{"compound": "Mg2ZnCd3Se4Te2", "space_group": "Cm", "method": "SCAN+rVV10", "remark": "doubtful: it includes the strain energy of another functional's geometry", "enthalpy of mixing ΔH_mix from the P3m1 end members MgZn2Se2Te and MgCd2Se2Te [meV per atom]": 7.359}
{"compound": "tetragonal intermetallic SrIn4", "space_group": "I4/mmm", "system": "at the lattice parameters of KIn4", "method": "DFT-PBEsol", "ρ0λ along c [10⁻¹⁶ Ω m²]": 33.38}